Q: What does GGA-PBE give for Ba3HfTi2O9 (space group P4mm, no. 99)?
A: The theoretical minimum vertical band gap is 2.031 eV.

Task: estimate the GGA-PBEsol result for Y6ScInN8 (space group C2/m) (-1% biaxial strain in the (001) plane).
Answer: theoretical minimum vertical band gap 0.627 eV